Calculated properties

quartz (SiO2) in No. 154, Al–Ge complex (Al_Si–Ge_Si), charge 0, spin 1/2, about C1 symmetry, nucleus: O with 1 Si at 1.59 Å and 1 Al at 1.69 Å, 2.72 Å from the atom with the most spin by r²SCAN on HSE06 geometries (remark: HSE06, which gave the structure, may spread the hole too far; in a test radical the isotropic part was over 25% off the all-electron value) -> ¹⁷O A_iso -8.24 MHz, ¹⁷O dipolar hyperfine coupling T (A∥ = a_iso + 2T) -14.5 MHz
monoclinic InGaZnO4 in No. 10, Mg–vacancy complex (Mg_Zn–Vac_O), with its cations ordered, on the O site with 3 In + 1 Zn neighbours at a mean 2.12 Å, net spin 1 μB at charge +1 and 0 μB at charge 0, in a metastable form at charge 0 by HISS (remark: one charge is never the lowest (negative U); the pair isn't bound at some charges) -> offset ΔQ of the potential energy curve minima for charge states +1 and 0 3.85 amu^½ Å, largest atomic displacement between the +1 and 0 charge states 0.19 Å
electron-impact ion-pair formation of Y⁺ and Cl⁻ from gas-phase YCl by CCSD(T)//ωB97X-D3(BJ) (remark: not checked against measurements; a ground state's spin is unsure) -> thermochemical threshold at 0 K 7.88 eV
Zn atom dissolved interstitially in amorphous CaMgSi2O6, charge +2, Fermi level at mid-gap, mean over cells' lowest sites by PBEsol on r²SCAN geometries (remark: not checked against measurements; a learned potential made the glass) -> solution energy relative to bulk Zn 0.23 eV, E_sol (ref. free Zn atom) -1.35 eV
ZnO:Ga (P63mc, [Ga] = 1.2×10²¹ cm⁻³, 2.78% of Zn sites), periodic array of neutral dopants, at the undoped r2SCAN lattice, no spin-orbit coupling by LAK on r²SCAN geometries (remark: the same calculation in HSE06 missed its lab check) -> optical band gap widening of the undoped host with the same number of electrons in the rigid-band model 1.319 eV, optical mass for the same number of electrons added to the frozen bands of the undoped host 0.469 m_0, unscreened plasmon energy of the undoped host at matched electron density in the rigid-band approximation (RBA) 1.86 eV
gas-phase dissociation Ti(SiH3)(OMe)3⁻ → Ti(SiH3)(OMe)2⁻ + OCH3 by ωB97M-V//ωB97X-D3(BJ) (remark: not checked against measurements) -> 0 K dissociation energy 4.28 eV
Mo(110) with 0.9×10¹⁴ cm⁻² Br adsorbed on the terrace, etch step *Mo + *Br → MoBr(g) (the Mo is an adatom, and takes Br from the terrace), 1.12 nm² cell by transition-state theory on RPBE//r²SCAN+rVV10 (remark: not checked against measurements; a higher saddle may lie on the way; a lower path may exist; the products lie above the transition state) -> log10 of the rate constant for crossing the barrier (in s⁻¹) at 25 °C 4.4, log10 of the rate constant for crossing the barrier (in s⁻¹) at 250 °C 7.9, log10 of the rate constant for crossing the barrier (in s⁻¹) at 600 °C 9.8
thermal ALD of Ru on Ru(0001) from Ru(EtCp)(dmpd), then H2, doses: 10 Pa for 2 s then 100 Pa for 10 s, with 5 s purges, dmpd: 2,4-dimethylpentadienyl by a mean-field microkinetic model on optB88-vdW//rev-vdW-DF2 (worse than guessing on published processes) (remark: this model missed its lab check; the model has no sink for the precursor's carbon, so any that stays limits growth; no growth of Ru, with solid C favoured; that may be false, as this functional puts deposition too far uphill) -> net growth per cycle (GPC) of Ru at 100 °C 0.00 atoms/nm², net growth per cycle (GPC) of Ru at 300 °C 0.026 atoms/nm²
amorphous Si3N4 with 4.3×10¹⁴ cm⁻² NH2 and 4.3×10¹⁴ cm⁻² NH, tetrakis(dimethylamido)hafnium adsorbed on a full inhibitor layer of acetylacetone (enol) (bound by Hacac + NH2* → C5H7O2* + NH3; 3.4 per nm²), 1.16 nm² cell by r²SCAN+rVV10 (remark: one patch of a glass that a learned potential made; the slab has a lower form) -> shortest distance from the molecule's Hf to an inhibitor's O 2.34 Å, vertical distance of the precursor's Hf above the undisturbed layer's highest heavy atom 2.3 Å, net Bader charge of the adsorbed molecule -0.01 e
SF4 adsorbed on clean Si(100)-(2×2), primitive cell, buckled dimers, coverage 0.85 per nm², reacted: split into SF (on Si) and 3 × F (on Si), 3 S-F bonds opened by rev-vdW-DF2//r²SCAN+rVV10 (remark: the same calculation in r2SCAN+rVV10 missed its lab check; other products may be lower) -> reactive adsorption energy E_ads vs. gas-phase adsorbate (more negative = stronger binding) -8.15 eV
amorphous In-Ga-Zn oxide (In:Ga:Zn = 3:2:1), Ga atom (bonded to 4 O at 1.83 to 1.89 Å), defect-free, quenched sample 2 by r²SCAN (remark: such values missed their lab check; a learned potential made the glass) -> nuclear quadrupole coupling constant C_Q of ⁷¹Ga 9.1 MHz, EFG tensor asymmetry 0.65
first intermediate in the aqueous cleavage of the Si-Ge bond of Si(OSiH3)3-GeH3 (a cluster model of SiGe under its native oxide) by OH⁻, 3 further explicit waters, etchant at 1 mol/L, associative path; at this point: adduct by ωB97M-V/SMD//B3LYP-D4 -> Si-Ge Wiberg bond order (bond to the leaving group) 0.83, net atomic charge of the silicon centre from intrinsic atomic orbitals 1.55 e, intrinsic atomic orbital (IAO) charge of the departing germanium 0.09 e
single gas-phase pair of neutral Li and Tl atoms, lowest electronic state found, relative to the separate atoms by scalar-relativistic MP2 (remark: not checked against measurements) -> interaction energy at a separation of 0.3 Å 1610.6 eV, interaction energy at a separation of 0.35 Å 1109.2 eV, interaction energy at a separation of 0.4 Å 783.1 eV, interaction energy at a separation of 0.45 Å 566.5 eV, interaction energy at a separation of 0.5 Å 419.8 eV, interaction energy at a separation of 0.6 Å 245.9 eV
orthorhombic Pca2₁ ZrO2, clamped to the polar phase's (111) plane at +3% biaxial strain, in its own lowest orientation by LDA (remark: not checked against measurements) -> computed energy band gap 3.85 eV
gaseous RuCl4, name: ruthenium tetrachloride by PBE0-D3(BJ)//ωB97X-D3(BJ) (remark: not checked against measurements; a ground state's spin is unsure) -> vertical IP 9.56 eV, adiabatic ionisation energy 9.50 eV, EA_vert 2.93 eV, AEA 4.12 eV
monoclinic ordered In0.125Al0.875N in No. 8, P replacing N (P_N), an ordered alloy, on the 2a site with 4 Al neighbours at a mean 1.94 Å by DD-RSH-CAM (remark: this charge state isn't settled) -> nearest-neighbour P–Al distance, charge state 0 2.24 Å, off-center displacement of P (charge state 0) 0.07 Å
5-atom Mn cluster on the bare m-HfO2(-111) surface, lowest form found, unreacted with the surface by GGA-PBEsol (remark: the same calculation in r2SCAN+rVV10 missed its lab check; rests on an intact structure that is metastable against reacting with the surface; the program warned about an electronic state) -> energy to remove one atom from the cluster as an isolated adatom 2.03 eV
an isolated pair of neutral Br and Re atoms, lowest electronic state found, relative to the separate atoms by scalar-relativistic PBE0 (remark: not checked against measurements; lacks spin-orbit coupling, which matters here) -> interaction energy at a separation of 1.8 Å 2.700 eV, interaction energy at a separation of 2 Å -1.248 eV, interaction energy at a separation of 2.2 Å -2.530 eV
wurtzite GaN in P63mc, Ba on Ga's site, charge -1, no free-carrier scattering, averaged over directions by HSE06 (partly with r²SCAN force constants) + T-matrix and Boltzmann transport (remark: the same calculation in r2SCAN missed its lab check on dopants that give free carriers; the defect's scattering is probably a little low; from a small supercell, whose images affect the defect strongly) -> concentration of defects at which the phonon thermal conductivity at room temperature falls by 10% 2e+18 cm⁻³, concentration of defects at which the phonon thermal conductivity at room temperature falls by 50% 4.1e+19 cm⁻³
the gas-phase dissociative electron attachment e⁻ + Ni(CO)3(CNMe) → Ni(CO)3⁻ + CNMe, CNMe: methyl isocyanide by r²SCAN-D4//ωB97X-D3(BJ) (remark: not checked against measurements; the double hybrid and the other functionals disagree) -> thermochemical threshold at 0 K 0.04 eV
amorphous Al2O3 surface with an OH density of 7.2 nm⁻², isopropoxodimethylaluminium adsorbed on a full inhibitor layer of bis(dimethylamino)dimethylsilane (bound by SiMe2(NMe2)2 + H* → SiC4H12N* + C2H7N; 1.8 per nm²), 1.11 nm² cell by transition-state theory on optB88-vdW//r²SCAN+rVV10 (remark: not checked against measurements; one patch of a glass that a learned potential made; the slab has a lower form; with estimated vibrations) -> Arrhenius activation energy of molecular desorption at 250 °C 1.96 eV, log10[k_des,mol (s⁻¹)] at 150 °C -1.9, log10[k_des,mol (s⁻¹)] at 250 °C 2.5, log10[k_des,mol (s⁻¹)] at 350 °C 5.6
N at the Σ3 (111)[1-10] symmetric tilt grain boundary (coherent twin) in fcc Rh, interstitial, 5.33 solute atoms per nm² by LAK + Landauer transport (remark: the same calculation in r2SCAN missed its lab check on pure metals' clean boundaries; the solute hardly binds there; the solute's site lies off the boundary plane; may not be converged) -> excess specific resistance relative to the clean boundary 0.246 fΩ m², areal resistance 0.313 fΩ m², electron reflection coefficient R (mean) 41.1 %, Landauer conductance per unit cross-sectional area 1.314 ×10¹⁵ S/m²
IrO2 in P42/mnm, Ru migration by the vacancy mechanism, on Ir's site, paired with a vacancy of Ir by RPBE on r²SCAN geometries -> Ru magnetic moment in the lowest-energy configuration 0.52 μ_B